Calculations on the Ni3Sn-type La3Al(0001) surface (13.4 Å thick film) with DFT (PBEsol) (remark: doubtful) yield an electronic DOS in a window of about ±0.2 eV centered on the Fermi energy of 1.145 states/eV per atom.
Calculations on Cs2InCrI6 [Fm-3m] with r2SCAN meta-GGA (remark: not the ground state) yield an average volume per atom of 43.2 A^3/atom.
Calculations on a (100)-oriented slab of BaPtAuBi2 (≈10-Å-thick layer with the outermost Bi substituted by P, indices in the ordered crystal's lattice basis) with HSE06 hybrid DFT yield an electronic DOS in a window of about ±0.2 eV centered on the Fermi energy of 0.346 states/eV per atom.
Calculations on neutral V_Mo in MoCo2Al [P4/mmm] (32 atoms/cell) with DFT (PBEsol) yield an electronic DOS in a window of about ±0.4 eV centered on the Fermi energy of 0.730 states/eV per atom.
Calculations on neutral Nb_Zr in ordered ZrTa0.5Nb0.5Te4 [P-3m1] (36 atoms/cell) with r2SCAN+D3(BJ) yield a mean outward displacement of first-shell atoms from the defect site of -0.048 Å and a maximum change in position of a host atom of 0.051 Å.
Calculations on Co_Ni (4-fold site) in Sr2RhNi3Sb4 [C222] (sublattice concentration 1/9) with HSE06 hybrid DFT yield an electronic DOS in a window of about ±0.4 eV centered on the Fermi energy of 0.370 states/eV per atom, a spin polarisation in the vicinity of the Fermi level of 5.10 %, a total spin magnetic moment of the cell of 3.863 μ_B and a largest local spin magnetic moment μ_spin of 1.968 μ_B.
Calculations on a neutral Mn interstitial in Na2MnSiO4 [Pc] (32-atom cell) with DD-r2SCANH yield a calculated energy gap between occupied and unoccupied states of 1.133 eV, a total spin magnetic moment of the cell of 23 μ_B and a largest local spin magnetic moment μ_spin of 4.307 μ_B.
Calculations on Cs2Fe2IBr5 [Cm] with r2SCAN meta-GGA yield a max. Γ phonon freq. (computed cell) of 246.6 cm⁻¹ and a largest local spin magnetic moment μ_spin of 3.473 μ_B.
Calculations on Cr_Sn in Ti3Sn [Pm-3m] (sublattice concentration 1/8) with DFT (PBEsol) yield an energy of substitution of 1.57 eV.
Calculations on the Ga3PAs2(110) surface [C2221] (10.6 Å thick film) with WC yield an ionization potential (IP) of 4.91 eV.
Calculations on Mg2Pd2Ag3Au9 [C2] with PET-OMat-S (machine-learned potential) yield a transverse acoustic velocity vT in polycrystalline form of 1.371 km s⁻¹ and a Debye temperature from elastic constants of 178.0 K.
Calculations on Cu_Mn in CrB-type MnB (sublattice concentration 1/12) with DFT (PBEsol) yield an electronic DOS in a window of about ±0.4 eV centered on the Fermi energy of 0.641 states/eV per atom, a spin polarisation in the vicinity of the Fermi level of 16.95 %, a total spin magnetic moment of the cell of 16.73 μ_B and a largest local spin magnetic moment μ_spin of 1.744 μ_B.
With HSE06 hybrid DFT, we obtain for Re_Mo in MoNi2Si3 [R3m] (sublattice concentration 1/4) (remark: doubtful: it includes the strain energy of another functional's geometry) an energy of substitution of 0.58 eV.
With DFT (PBEsol), we obtain for NbV5 [P-3m1] an electronic DOS in a window of about ±0.2 eV centered on the Fermi energy of 1.607 states/eV per atom, a Voigt–Reuss–Hill shear modulus of 40.85 GPa, a Hill Young's modulus EH of 114.4 GPa, a single-crystal elastic constant C11 of 242.9 GPa, a single-crystal elastic constant C12 of 160.5 GPa and a single-crystal elastic constant C13 of 172.5 GPa.
With AM05, we obtain for a neutral Mg vacancy (next to 2 Ca, 9 Mg and 1 Pd) in CaMg11Pd [P-1] (26-atom cell, from the pure elements) (remark: doubtful: it includes the strain energy of another functional's geometry) an E_form of 0.94 eV.
With r2SCAN meta-GGA, we obtain for AgSn2Bi [P21/m] a calculated electronic band gap of 0.00 eV.